Computed values

With WC, we obtain for CuFe5Pt2 intermetallic [#65] (remark: doubtful: it includes the strain energy of another functional's geometry) a formation enthalpy of -0.07 eV atom⁻¹.
Calculations on Ta4C (tantalum carbide) [#221] with MACE-MPA-0 (machine-learned potential) yield a bulk modulus B0 of 258 GPa.